{"compound": "H5NCl2", "space_group": "Imm2, orthorhombic", "method": "r2SCAN+rVV10", "remark": "doubtful", "harmonic average of the effective mass of holes over crystal directions [m0]": 3.949}
{"compound": "hexagonal perovskite NiBaO3", "system": "(11-20) plane strained biaxially by +2%, remaining dimensions unchanged", "method": "GGA-PBEsol", "harmonic average of the effective mass of holes over crystal directions [m0]": 2.109, "energy relative to the unstrained structure [meV atom⁻¹]": 6.956, "mean biaxial stress (tension positive) [GPa]": 4.491}
{"compound": "C6H13ClN2", "space_group": "Cmc21, orthorhombic", "system": "1 GPa", "method": "r2SCAN+D4", "remark": "doubtful", "harmonic average of the effective mass of holes over crystal directions [m0]": 6.296}
{"compound": "VBiO4", "space_group": "Cmcm, orthorhombic", "method": "GGA-PBEsol", "harmonic average of the effective mass of holes over crystal directions [m0]": 1.819, "median of the energy distribution of optical transitions [eV]": 5.778}
{"compound": "Ag2CaGeS3Se", "space_group": "P21, monoclinic", "system": "lattice fixed to that of SrAg2GeS3Se", "method": "r²SCAN", "harmonic average of the effective mass of holes over crystal directions [m0]": 0.429}
{"compound": "GaIn3P3Sb", "space_group": "Amm2, orthorhombic", "method": "r²SCAN", "harmonic average of the effective mass of holes over crystal directions [m0]": 0.125, "G_VRH [GPa]": 34.06, "Young's modulus E in the Hill approximation [GPa]": 86.75, "isotropic Poisson ratio (VRH)": 0.274, "Vickers hardness HV from an empirical formula [GPa]": 5.143}
{"compound": "Ga5AlB2N8", "space_group": "P3m1", "system": "at 3 GPa", "method": "r²SCAN", "harmonic average of the effective mass of holes over crystal directions [m0]": 0.667}
{"compound": "C32H34N2O2S2", "space_group": "P-1, triclinic", "system": "4.5 GPa", "method": "PBEsol+D3(BJ)", "remark": "doubtful", "harmonic average of the effective mass of holes over crystal directions [m0]": 3.958}
{"compound": "Ga3BP4", "space_group": "I-42m", "system": "at 3 GPa", "method": "r²SCAN", "harmonic average of the effective mass of holes over crystal directions [m0]": 0.263}
{"compound": "O1-NiO2", "space_group": "P-3m1, trigonal", "system": "uniaxial ε_[0001] = +3%, ε⊥ = 0", "method": "LAK", "remark": "doubtful", "harmonic average of the effective mass of holes over crystal directions [m0]": 3.727}
{"compound": "InSeBr", "space_group": "P63mc, hexagonal", "method": "rev-vdW-DF2", "harmonic average of the effective mass of holes over crystal directions [m0]": 0.693}
{"compound": "Rb2FrSbTe4", "space_group": "I-42m, tetragonal", "method": "LAK", "harmonic average of the effective mass of holes over crystal directions [m0]": 1.233}
{"compound": "Sn4PdNiOs2Ta4", "space_group": "I-4, tetragonal", "system": "-1.5% (001) biaxial strain", "method": "HSE", "remark": "doubtful", "harmonic average of the effective mass of holes over crystal directions [m0]": 4.710}
{"compound": "HgZnCuBS4", "space_group": "I-4, tetragonal", "system": "lattice fixed to that of CuZnHgBSe4", "method": "r²SCAN", "harmonic average of the effective mass of holes over crystal directions [m0]": 0.385}
{"compound": "Cu2Ba2STeF2", "space_group": "P4mm, tetragonal", "method": "r²SCAN", "harmonic average of the effective mass of holes over crystal directions [m0]": 0.697}
{"compound": "C8H4As2", "space_group": "P21/c, monoclinic", "system": "4 GPa", "method": "r2SCAN+D4", "harmonic average of the effective mass of holes over crystal directions [m0]": 0.650}
{"compound": "2H-NiSrO3", "system": "6 GPa", "method": "r²SCAN", "harmonic average of the effective mass of holes over crystal directions [m0]": 3.574, "median of the energy distribution of optical transitions [eV]": 3.511}
{"compound": "HfBaAsPO8", "space_group": "Cm, monoclinic", "system": "+2.4% (100) biaxial strain", "method": "HSE", "remark": "doubtful", "harmonic average of the effective mass of holes over crystal directions [m0]": 3.664}
{"compound": "ZnNiGe6N6", "space_group": "Fm-3m, cubic", "method": "r²SCAN", "remark": "doubtful", "harmonic average of the effective mass of holes over crystal directions [m0]": 0.841}
{"compound": "Bi2Ba4S", "space_group": "I4/mmm, tetragonal", "system": "4.5 GPa", "method": "r²SCAN", "harmonic average of the effective mass of holes over crystal directions [m0]": 0.534}
{"compound": "PbCsIBr2", "space_group": "Cmc21, orthorhombic", "method": "optPBE-vdW", "remark": "doubtful", "harmonic average of the effective mass of holes over crystal directions [m0]": 0.955}
{"compound": "C5H8N4O4", "space_group": "Cc, monoclinic", "method": "LDA", "harmonic average of the effective mass of holes over crystal directions [m0]": 3.237}
{"compound": "SnCaTeO6", "space_group": "P312, trigonal", "system": "+3% uniaxial strain parallel to [1-100]", "method": "r²SCAN", "harmonic average of the effective mass of holes over crystal directions [m0]": 3.475, "energy relative to the unstrained structure [meV atom⁻¹]": 6.650, "uniaxial stress (tension positive) [GPa]": 5.462}
{"compound": "XeF3", "space_group": "P21/c, monoclinic", "method": "rVV10", "remark": "doubtful", "harmonic average of the effective mass of holes over crystal directions [m0]": 5.580}
{"compound": "FeRbF6", "space_group": "R-3, rhombohedral", "method": "vdW-DF-cx", "remark": "doubtful", "harmonic average of the effective mass of holes over crystal directions [m0]": 4.481}
{"compound": "Ag2LaSbTe3S", "space_group": "Pm", "system": "on the lattice of Na2LaSbTe3S", "method": "rVV10", "remark": "doubtful: the gap is so narrow that the bands may be inverted", "harmonic average of the effective mass of holes over crystal directions [m0]": 0.284}
{"compound": "C18H16N2O4", "space_group": "P-1, triclinic", "system": "3 GPa", "method": "PBEsol+D3(BJ)", "remark": "doubtful", "harmonic average of the effective mass of holes over crystal directions [m0]": 4.849}
{"compound": "TlNiScF6", "space_group": "P312", "method": "r²SCAN", "remark": "doubtful", "harmonic average of the effective mass of holes over crystal directions [m0]": 7.794}
{"compound": "Mg3CdS2Te2", "space_group": "R3m, rhombohedral", "method": "GGA-PBEsol", "harmonic average of the effective mass of holes over crystal directions [m0]": 0.310}
{"compound": "chalcopyrite AlAgTe2", "system": "+1.5% (100) biaxial strain", "method": "r2SCAN-L", "harmonic average of the effective mass of holes over crystal directions [m0]": 0.344}
{"compound": "NbAlLu2O7", "space_group": "Cm, monoclinic", "system": "(001) plane strained biaxially by +1.6%, remaining dimensions unchanged", "method": "LAK", "harmonic average of the effective mass of holes over crystal directions [m0]": 3.573, "energy relative to the unstrained structure [meV atom⁻¹]": 6.451, "mean biaxial stress (tension positive) [GPa]": 5.109}
{"compound": "Pb5STe4", "space_group": "R-3m, rhombohedral", "system": "+2.25% (11-20) biaxial strain", "method": "MS2", "harmonic average of the effective mass of holes over crystal directions [m0]": 0.119, "energy relative to the unstrained structure [meV atom⁻¹]": 8.421, "mean biaxial stress (tension positive) [GPa]": 1.818}